Computed values

Cl4CoLi in P2/c, #13 by r2SCAN+rVV10 → formation energy from the elements -1.26 eV/atom
CoO5PZn in C2/c, #15 by r2SCAN+U → formation energy from the elements -1.90 eV/atom
AlLiLuPt in F-43m, #216 by r²SCAN → formation energy from the elements -0.88 eV/atom
Li4MnO3 in R-3m by r²SCAN → formation energy from the elements -1.95 eV/atom
Ti2VFe4Al in R-3m by r²SCAN → formation energy from the elements -0.25 eV/atom
Cu2Mn2Se4Zn in Fmm2, #42 by r²SCAN → formation energy from the elements -0.60 eV/atom
MgZn3Se4 in I-42m by r²SCAN → formation energy from the elements -0.99 eV/atom
NiPRe in Pnma, #62 by r²SCAN → formation energy from the elements -0.27 eV/atom
As4Ga2Sr3 in C2/c, #15 by HSEsol → formation energy from the elements -1.01 eV/atom
AsNaO6Os in P312, #149 by r²SCAN → formation energy from the elements -1.32 eV/atom
Nb2Si in I4/mcm, #140 by r²SCAN → formation energy from the elements -0.63 eV/atom
BeN4Nb2 in I-4, #82 by r²SCAN → formation energy from the elements -0.81 eV/atom